Ba₂NpO₅ [C2/c]; r2SCAN+U; net magnetic moment 0.00 μB/atom
K4RuO4 [I4/m]; DFT-r2SCAN; net magnetic moment 0.00 μB/atom
Zr₃Mn₂Au [P4/mmm]; DFT-r2SCAN; net magnetic moment 0.79 μB/atom
MnPd₆Cu [P4/mmm]; DFT-r2SCAN; net magnetic moment 0.00 μB/atom
SnMoF6 [C2/m]; r2SCAN+U; net magnetic moment 0.25 μB/atom
BaLaFeNbO₆ [I-4]; r2SCAN+U; net magnetic moment 0.00 μB/atom
Hf₄VFe₅ [P4/mmm]; DFT-r2SCAN; net magnetic moment 0.24 μB/atom
Ni₅SnSe₂ [I4/mmm]; r2SCAN+rVV10; net magnetic moment 0.00 μB/atom
KNiScCl6 [P312]; r2SCAN+U+rVV10; net magnetic moment 0.22 μB/atom
Cr4Si2O7Cl2 [Pc]; r2SCAN+U; net magnetic moment 0.00 μB/atom
Mn₃FeS₆ [R-3]; DFT-r2SCAN; net magnetic moment 0.70 μB/atom
CePSe [C2/m]; DFT-r2SCAN; net magnetic moment 0.33 μB/atom
CrB₂ [P6₃/mmc]; DFT-r2SCAN; net magnetic moment 0.00 μB/atom
K₃Zn₂CoF₉ [P-3m1]; r2SCAN+U; net magnetic moment 0.00 μB/atom
CeAc₂CrO₆ [Fm-3m]; r2SCAN+U; net magnetic moment 0.00 μB/atom
TiCoSn [Pnma]; DFT-r2SCAN; net magnetic moment 0.00 μB/atom; vs experiment: TiCoSn (C1_b half-Heusler, F-43m): saturation moment per atom = 0.119 μB
VWFe₂ [P4/mmm]; DFT-r2SCAN; net magnetic moment 0.79 μB/atom
Zr4CoNiAs2 [Pm]; DFT-r2SCAN; net magnetic moment 0.00 μB/atom
Na₂CuZnF₆ [P2₁/c]; r2SCAN+U; net magnetic moment 0.00 μB/atom
Co₂Fe₃Sb(PO₄)₆ [P1]; r2SCAN+U; net magnetic moment 0.03 μB/atom
Ag₆Mn₃Cl₁₄ [P3]; r2SCAN+U; net magnetic moment 0.57 μB/atom
HfTiGe [I4/mmm]; DFT-r2SCAN; net magnetic moment 0.00 μB/atom
Y2FeCo3Si4 [P-4m2]; DFT-r2SCAN; net magnetic moment 0.00 μB/atom
LaCr₂Si₂C [P4/mmm]; DFT-r2SCAN; net magnetic moment 0.00 μB/atom